intermetallic Ti₄Ir₃ (P6₃/m, hexagonal) | PET-OMAD-S (machine-learned potential) (remark: without LO-TO splitting) | maximum zone-center phonon frequency (no LO-TO splitting): 323 cm⁻¹
CrNbCN (P4/mmm, tetragonal) | PBEsol+DMFT | largest persistent d-electron local moment in the paramagnet: 2.379 μB | largest instantaneous d-electron local moment: 2.822 μB
CaGa2Al2 (P4/nmm), (100) surface, 6.4 Å film | MGGAC | density of electronic states g(E) within roughly 0.2 eV on either side of the Fermi level: 0.354 states/eV per atom
lead(II) zirconate (PbZrO₃) (Imma, orthorhombic), Au atom occupying a Pb lattice site, substituted fraction x = 1/8 | SevenNet-0 (machine-learned potential) | substitution energy: 3.16 eV
Co₃Zn₂Ge₂ (cobalt zinc germanide) (R3̄m, rhombohedral) | TASK | density of electronic states g(E) within roughly 0.2 eV on either side of the Fermi level: 0.618 states/eV per atom
PbHgZn₂Te₄ (lead mercury zinc telluride) (Pmm2, orthorhombic), neutral Te vacancy (next to 2 Hg and 2 Zn), periodic cell with 32 atoms | CAM-B3LYP | theoretical max. energy gap near EF: 3.268 eV | theoretical occupied-unoccupied gap: 3.268 eV
In₂Ga₂N₃As (P3m1, trigonal), (112̄0) facet, thickness t = 5.3 Å | SevenNet-0 (machine-learned potential) | γ_surf: 0.59 J/m2
TaMo10 (C2/m) | PBEsol | volume per atom: 15.5 Å^3/atom